With r2SCAN+rVV10, we obtain for monoclinic CsTlSnSe2 (space group C2/m) a mean energy of the filled tin 5s states measured from the valence band edge of -5.97 eV, a Sn 5p orbital occupancy per atom of 2.0, a Se 4p orbital occupancy per atom of 4.7 and a mean energy of the filled selenium 4p states measured from the valence band edge of -2.10 eV.
Calculations on orthorhombic RbTl4I5 (space group Immm) with r2SCAN+rVV10 yield a mean energy of the filled iodine 5p states measured from the valence band edge of -1.54 eV.
With r2SCAN+rVV10, we obtain for CsAg2LaCl6 (space group C2/c) a mean energy of the filled lanthanum 4f states measured from the valence band edge of -1.73 eV, a Cl 3p orbital occupancy per atom of 5.6 and a mean energy of the filled chlorine 3p states measured from the valence band edge of -2.34 eV.
With r2SCAN+rVV10, we obtain for Ag2ZnP2S6 (space group C2/c) a mean energy of the filled sulfur 3p states measured from the valence band edge of -2.90 eV.
Calculations on KLaTe2 (space group R-3m) with r2SCAN+rVV10 yield a mean energy of the filled tellurium 5s states measured from the valence band edge of -9.60 eV, a Te 5p orbital occupancy per atom of 4.8 and a mean energy of the filled tellurium 5p states measured from the valence band edge of -1.20 eV.
With r2SCAN+U, we obtain for trigonal NaAgNpCl6 (space group P-31c) a mean energy of the filled chlorine 3p states measured from the valence band edge of -2.15 eV.
Calculations on Pb(SeH)Br (space group C2/m) with r2SCAN+rVV10 yield a mean energy of the filled selenium 4p states measured from the valence band edge of -2.22 eV, a Br 4p orbital occupancy per atom of 5.4 and a mean energy of the filled bromine 4p states measured from the valence band edge of -2.20 eV.
With r2SCAN+U+rVV10, we obtain for monoclinic KTlFeBr5 (space group C2/c) a mean energy of the filled iron 3d states measured from the valence band edge of -5.78 eV, a Br 4p orbital occupancy per atom of 5.5 and a mean energy of the filled bromine 4p states measured from the valence band edge of -1.59 eV.
Calculations on orthorhombic Rb2Pt3PuS6 (space group Fmmm) with r2SCAN+rVV10 yield a mean energy of the filled plutonium 5f states measured from the valence band edge of -0.84 eV, a S 3p orbital occupancy per atom of 4.5 and a mean energy of the filled sulfur 3p states measured from the valence band edge of -2.80 eV.
With r2SCAN+rVV10, we obtain for Cs3Pb2Cl7 (space group I4/mmm) a mean energy of the filled chlorine 3p states measured from the valence band edge of -2.61 eV.
Calculations on monoclinic CeSeBr (space group P21/c) with r2SCAN+rVV10 yield a mean energy of the filled bromine 4p states measured from the valence band edge of -3.73 eV.
Calculations on orthorhombic K2LiGaBi2 (space group Ibam) with r2SCAN+rVV10 yield a mean energy of the filled bismuth 6s states measured from the valence band edge of -10.46 eV, a Bi 6p orbital occupancy per atom of 4.1 and a mean energy of the filled bismuth 6p states measured from the valence band edge of -1.66 eV.